Calculated properties

Calculations on trigonal AgHoSTe (space group P3m1) with DFT-HSE06 (remark: 4f levels left out) yield a computed electronic band gap of 2.07 eV.

With DFT-r2SCAN, we obtain for orthorhombic Pb3Rh5 (space group Pbam) a computed electronic band gap of 0.00 eV.

With r2SCANh, we obtain for Na3SbTe3 (space group P213) a computed electronic band gap of 2.28 eV.

With DFT-HSE06, we obtain for PdSc7W12O48 (space group P1) a computed electronic band gap of 2.51 eV.